Computed values

hybrid DFT (HSE06) run on H interstitial in amorphous In-Sn-O (In:Sn = 9:1), average for 5 sites where 2 In and 1 Sn surround the hydroxyl oxygen, Fermi energy at the conduction band edge, chemical potential set by ½H2 (remark: a learned potential made the glass; not checked against measurements) finished: energy of formation for charge state +1 = -1.30 eV
r2SCAN+rVV10 on rev-vdW-DF2 geometries run on bare Al(111) surface, ordered monolayer of the phosphonic acid C6H6F9O3P (R-PO(OH)2 → RPO3H* + ½ H2, R = 1H,1H,2H,2H-perfluorohexyl), packing density 2.42 molecules/nm², 1 per supercell (remark: this kind of calculation missed its lab check; such changes were mostly too negative; a thicker slab binds a little more weakly) finished: work function difference (coated minus uncoated) = -0.77 eV
HSE06 on r2SCAN+rVV10 geometries run on Ti-doped 2H-WSe2 (P63/mmc, 12.5% of W sites substituted, 2.0×10²¹ cm⁻³), bulk layered host at its undoped r2SCAN+rVV10 lattice constants, regularly spaced neutral dopants, without spin-orbit effects (remark: not checked against measurements; one dopant per cell can't show mixed charge states) finished: free carriers per dopant in the host bands = 0.00
binary-encounter-Bethe (BEB) theory on G0W0 levels//ωB97X-D3(BJ) run on gaseous GaCl3(NCMe), name: (acetonitrile)trichlorogallium (remark: not checked against measurements) finished: ionization rate constant K_iz for Maxwellian electrons at T_e = 2 eV = 4.1e-16 m³/s, ionization rate constant K_iz for Maxwellian electrons at T_e = 3 eV = 3.7e-15 m³/s, ionization rate constant K_iz for Maxwellian electrons at T_e = 5 eV = 2.6e-14 m³/s, ionization rate constant K_iz for Maxwellian electrons at T_e = 10 eV = 1.3e-13 m³/s
DD-r2SCAN + one-dimensional multiphonon theory with HSE06 coupling run on cubic ZnS, Pb at the Zn position (PbZn), overall spin moment 0 μB when the defect charge is +2, 1 μB when it is +1 (remark: other routes probably dominate; such values missed their lab check badly, and real capture can be far faster) finished: hole-capture cross section of the +1 charge state at 300 K, direct multiphonon process = 6.4e-22 cm²
ωB97M-V/SMD//B3LYP-D4 with no outer waters run on the aqueous conversion of [Ce(H3SiO4)(OH)(H2O)6]²⁺ (square antiprismatic, singlet, ligand bound by 1 O, protonated at O ×3) to [Ce(H3SiO4)(OH)(H2O)4]²⁺ (octahedral, singlet, ligand bound by 1 O, protonated at O ×3), balanced by liquid water; ligand, in any protonation state: silicate (remark: not checked against measurements) finished: standard-state Gibbs free energy change (25 °C) = 11.1 kJ/mol
r2SCAN+rVV10 run on LaCl3(10-10), reaction La(PEt3)2* + 3 Cl* → La vacancy + LaCl3(PEt3)2(g) at a top La atom (originally bonded to 8 Cl), lateral cell area of 1.96 nm² (remark: not checked against measurements; a state may be metastable) finished: ΔE_des of the etch product = 4.26 eV
DFT (r2SCAN) run on amorphous In-Ga-Zn-O (In:Ga:Zn = 1:3:2), O atom (bonded to 1 Ga and 2 Zn; 3.11 Å from the defect) at interstitial H (charge -1; as H on metal; nearest metals Ga at 1.8 Å, Zn at 1.8 Å, Zn at 2.8 Å, In at 2.9 Å and Ga at 3.1 Å) (remark: such values missed their lab check; a learned potential made the glass; usually not the lowest form at this charge) finished: ¹⁷O C_Q = 5.29 MHz, electric field gradient asymmetry parameter = 0.12